Computed values

With optB88-vdW, we obtain for a slab cut parallel to the (001) plane of Mo11V (around 13 Å thick, {110} surface in the parent cubic setting, substitutional W on the outermost Mo sites) (remark: doubtful) a DOS within ~0.2 eV of EF of 0.734 states/eV per atom.